Computed values

Formula  Space group  Case  Theory  Remark  Energy difference ΔE vs. the rutile-type polymorph [meV/atom]
rutile GeO2  P42/mnm  started as Pnnm  MACE-MPA-0 (machine-learned potential)  -  0.000
fluorite-type stannic oxide  -  -  MS2  doubtful: it includes the strain energy of another functional's geometry  249.2
beta-cristobalite silicon dioxide  I-42d, tetragonal  -  PW91  doubtful: it includes the strain energy of another functional's geometry  -197.6